First-principles data

We ran HSE06 on V5O6 (C2/m) and found that its maximum local moment m$_{max}$ is 1.99 Bohr magnetons, its spontaneous magnetization is 0.00 T and its min(E$_{non}$-FM) − E$_{FM}$ is -199 meV per magnetic atom. When Ga$_{23}$ReB$_{8}$N$_{32}$ (P1, triclinic) is calculated with HSE06 (remark: the magnetic order is undecided), the maximum local moment m$_{max}$ is 0.70 Bohr magnetons and the spontaneous magnetization is 0.03 T.